First-principles data

| Crystal | Symmetry | Case | Functional | Remark | Result |
|---|---|---|---|---|---|
| TaRu3IrCo3 intermetallic | P-4m2, No. 115 | v(Ir)×, 32 atoms per supercell | r²SCAN | - | density of states within about 0.4 eV of the Fermi level 1.206 states/eV per atom |
| Sc3PtGa5 intermetallic | P-62m, No. 189 | - | r2SCAN+SOC | - | density of states within about 0.4 eV of the Fermi level 0.239 states/eV per atom |
| T′-La2CuO4 | I4/mmm | Au substituting for Cu, 1 in 5 | r²SCAN | - | density of states within about 0.4 eV of the Fermi level 0.108 states/eV per atom |
| Ta7Cr6 intermetallic | R-3m, No. 166 | - | GGA-PBEsol | - | density of states within about 0.4 eV of the Fermi level 0.863 states/eV per atom; shear modulus (Hill average) 77.02 GPa; Young's modulus (Hill average) 208.5 GPa; elastic constant C11 350.5 GPa; elastic constant C12 188.2 GPa; elastic constant C13 180.4 GPa |
| BaAu2AlSn | P4/nmm | neutral Sn vacancy, 30-atom cell | optB88-vdW | - | density of states within about 0.4 eV of the Fermi level 0.481 states/eV per atom |
| Pt2NiAl3 intermetallic | P-4m2, No. 115 | - | r²SCAN | - | density of states within about 0.4 eV of the Fermi level 0.472 states/eV per atom |
| NbFe8Al3 intermetallic | P3m1, No. 156 | v(Fe)× (site 4 of 4), 36 atoms per supercell | MS-B86bl | - | density of states within about 0.4 eV of the Fermi level 0.748 states/eV per atom; spin polarisation near the Fermi level -9.73 %; net spin moment of the cell 44.5 μB; largest spin moment on one atom 2.489 μB |
| Ti8PdNi3 | P4/mmm | - | BEEF-vdW | - | density of states within about 0.4 eV of the Fermi level 0.853 states/eV per atom |
| Zr5Al4 intermetallic | P63/mcm, No. 193 | - | r²SCAN | - | density of states within about 0.4 eV of the Fermi level 0.790 states/eV per atom |
| yttrium platinum indium germanide (Y2Pt4InGe3) | C222, No. 21 | Si(Ge) (8-fold site), 1 of 9 replaced | r²SCAN | - | density of states within about 0.4 eV of the Fermi level 0.501 states/eV per atom |
| Ba2TiNbO6 | Fm-3m | neutral Ti interstitial, 40-atom cell | rev-vdW-DF2+U | - | density of states within about 0.4 eV of the Fermi level 0.234 states/eV per atom |
| yttrium palladium selenide (Y2PdSe) | R-3m, No. 166 | - | vdW-DF-cx | - | density of states within about 0.4 eV of the Fermi level 0.661 states/eV per atom |
| nickel indium carbide (Ni6In2C) | Fm-3m, No. 225 | v(In)×, 36 atoms per supercell | optB88-vdW | - | density of states within about 0.4 eV of the Fermi level 0.502 states/eV per atom |
| hexagonal Pd2Ge | - | Bi(Ge) (site 1 of 2), 11.1% Bi substitution | GGA-PBEsol | doubtful: it relaxed to a cell whose proportions differ from the given one's by over 8% | density of states within about 0.4 eV of the Fermi level 0.233 states/eV per atom |
| CoAu5Sn2 intermetallic | Pm, No. 6 | - | HSE | - | density of states within about 0.4 eV of the Fermi level 0.277 states/eV per atom; spin polarisation near the Fermi level -1.78 %; largest spin moment on one atom 1.934 μB |
| cesium neptunium copper sulfide (CsNpCuS3) | Cmcm, No. 63 | - | GGA-PBEsol | - | density of states within about 0.4 eV of the Fermi level 0.999 states/eV per atom; spin polarisation near the Fermi level 99.99 %; largest spin moment on one atom 2.921 μB |
| hafnium zirconium carbide (Hf4ZrC5) | I4/mmm, No. 139 | Hf(i)×, 50 atoms per supercell | r²SCAN | - | density of states within about 0.4 eV of the Fermi level 0.151 states/eV per atom |
| hafnium titanium nitride (Hf3Ti2N5) | I4/mmm, No. 139 | H(i)×, 50 atoms per supercell | r²SCAN | - | density of states within about 0.4 eV of the Fermi level 0.382 states/eV per atom |
| D0c Pt3Al | - | Ru(Al), 1 of 8 replaced | TM | - | density of states within about 0.4 eV of the Fermi level 0.672 states/eV per atom; spin polarisation near the Fermi level 5.61 %; net spin moment of the cell 3.741 μB; largest spin moment on one atom 1.939 μB |
| titanium cobalt germanide (TiCoGe) | P31m, No. 157 | - | r²SCAN | - | density of states within about 0.4 eV of the Fermi level 0.647 states/eV per atom; spin polarisation near the Fermi level -1.68 %; largest spin moment on one atom 0.805 μB |
| Mo3Se3I | R-3, No. 148 | v(I)×, 28 atoms per supercell | HSE | - | density of states within about 0.4 eV of the Fermi level 0.359 states/eV per atom |
| Nb3Mo5CN7 | Pm, No. 6 | Nb(Mo)× (site 2 of 5), 32 atoms per supercell | HSE | - | density of states within about 0.4 eV of the Fermi level 0.226 states/eV per atom |
| Ti6PtAu intermetallic | Pm-3, No. 200 | - | HSE | - | density of states within about 0.4 eV of the Fermi level 0.764 states/eV per atom |
| TaPt3Se8 | P-3m1 | neutral Pt vacancy (site 1 of 2), 36-atom cell | r2SCAN+D3(BJ) | - | density of states within about 0.4 eV of the Fermi level 0.426 states/eV per atom |